DFT results

Q: What does HSE06 hybrid DFT give for AgTa2F12 (P-1)?
A: The calculated minimum direct band gap is 3.21 eV and the calculated Eg (with SOC) is 3.19 eV.

Q: What does HSE06 hybrid DFT give for ordered Zr0.5Ti0.5Se2 (P2/m)?
A: The calculated minimum direct band gap is 0.64 eV, the calculated Eg (with SOC) is 0.24 eV and the calculated lowest direct bandgap including spin-orbit interaction is 0.46 eV.

Task: estimate the HSE06 hybrid DFT result for Rb2AgEuF6 (P-1).
Answer: calculated minimum direct band gap 2.71 eV

Q: What does HSE06 hybrid DFT give for K3ZrS3 (C2/m)?
A: The calculated minimum direct band gap is 1.15 eV and the calculated Eg (with SOC) is 0.93 eV.

Q: What does HSE06 hybrid DFT give for LiBaCeBr6 (P-31c)?
A: The calculated minimum direct band gap is 4.81 eV.

Task: estimate the HSE06 hybrid DFT result for C5H4CdN2O5 (P21/c).
Answer: calculated minimum direct band gap 4.13 eV and calculated Eg (with SOC) 4.13 eV

Q: What does HSE06 hybrid DFT give for LiAl(IO3)4 (P-1)?
A: The calculated minimum direct band gap is 5.06 eV, the calculated Eg (with SOC) is 4.84 eV and the calculated lowest direct bandgap including spin-orbit interaction is 4.96 eV.

Task: estimate the HSE06 hybrid DFT result for Rb2YPuO4 (P2/m).
Answer: calculated minimum direct band gap 2.29 eV

Task: estimate the HSE06 hybrid DFT result for C30H24N4 (P-1).
Answer: calculated minimum direct band gap 1.10 eV and calculated Eg (with SOC) 1.10 eV

Task: estimate the r2SCAN+rVV10 result for Ca11Zn6Sb12 (C2/m).
Answer: calculated minimum direct band gap 0.38 eV and calculated Eg (with SOC) 0.21 eV

Task: estimate the r2SCAN meta-GGA result for Na3ScRh2O6 (C2/m).
Answer: calculated minimum direct band gap 1.97 eV

Task: estimate the r2SCAN meta-GGA result for Ca2Sn3O8 (C2/m).
Answer: calculated minimum direct band gap 3.55 eV and calculated Eg (with SOC) 3.28 eV